r2SCAN with hybrid band edges predicts that the a-Ta2Zr2O9/Ge insulator-semiconductor interface (remark: a learned potential made the glass; this method failed its lab check) has a conduction band offset (Ta2Zr2O9 relative to Ge) of 1.91 eV and a valence band offset (barrier for holes) of 3.024 eV.
r2SCAN+rVV10 with HSE06 band edges predicts that I4/mmm SrGa4(112) on Amm2 BaTiO3(100) (remark: this method failed a lab check: a barrier's change between two metals on one substrate) has an n-type Schottky barrier height of 0.20 eV and a p-type Schottky barrier height of 3.32 eV.